Calculated properties

1. SrCaO2 (P4/mmm), at 2 GPa: DSH theoretical electronic band gap 6.5 eV
2. Hf2ZrGa3 (Cmmm, No. 65), under biaxial strain of +1.5% in the (001) plane: hybrid DFT (HSE06) theoretical electronic band gap 0.0 eV
3. ordered Cd0.25Zn0.75Se0.75Te0.25 (Cm, No. 8), [001] axis strained by +3%, remaining dimensions unchanged: hybrid DFT (HSE06) theoretical electronic band gap 1.2 eV
4. MgInAlO4 (R3m): DFT (r2SCAN) theoretical electronic band gap 3.3 eV
5. KPdO6Br (P312, No. 149): hybrid DFT (HSE06) theoretical electronic band gap 3.3 eV
6. Ba2AlTaO6 (Fm-3m, No. 225), pressure: 4 GPa: DSH theoretical electronic band gap 6.4 eV
7. K4NiP2S8 (P-1, No. 2): HISS+SOC theoretical electronic band gap 3.7 eV
8. Ni2GaAl (P63/mmc): HISS theoretical electronic band gap 0.0 eV
9. AlGa2NAs2 (Imm2), +2.25% uniaxial strain along [100], other dimensions held: r2SCAN+D3(BJ)-ATM (remark: doubtful: the gap is so narrow that the bands may be crossed or inverted) theoretical electronic band gap 0.1 eV
10. HfMo2PtS8 (C2/m, No. 12): hybrid DFT (HSE06) theoretical electronic band gap 0.0 eV
11. MoGa3 (Pm-3m): hybrid DFT (HSE06) theoretical electronic band gap 0.0 eV
12. CdAlBiS (R3m, No. 160), at the lattice parameters of CdAlSbS: hybrid DFT (HSE06) theoretical electronic band gap 0.3 eV
13. NbVInC (P-3m1): hybrid DFT (HSE06) theoretical electronic band gap 0.0 eV
14. Mg2Hg4Se5Te (P3m1, No. 156): DFT-PBEsol theoretical electronic band gap 0.0 eV
15. BaSrPtGe (R3m, No. 160): hybrid DFT (HSE06) theoretical electronic band gap 0.0 eV
16. LaCoSi (P4/nmm, No. 129): r2SCAN+SOC theoretical electronic band gap 0.0 eV